willemite-II Si3N4 in I-43d; HSE06; computed largest gap near EF 5.506 eV; computed occupied-unoccupied gap 5.506 eV; vs expt.: Si3N4 (c (cubic), Fd-3m): band gap 4.8 eV
trigonal SnGeC2 in P3m1, No. 156, Sb dopant on a Ge site (Sb_Ge) (site 1 of 2), 12.5% Sb doping; PBE; computed largest gap near EF 0.936 eV; computed occupied-unoccupied gap 0.000 eV
monoclinic SnGe7SSe7 in Pm, No. 6, neutral Se-site vacancy (V_Se) (site 4 of 7), 32 atoms per supercell; HSEsol; computed largest gap near EF 1.010 eV; computed occupied-unoccupied gap 1.010 eV
monoclinic GeSi5N8 in Pm, No. 6, C dopant on a N site (C_N) (site 7 of 8), 1-in-16 replacement; r2SCAN; computed largest gap near EF 2.881 eV; computed occupied-unoccupied gap 1.317 eV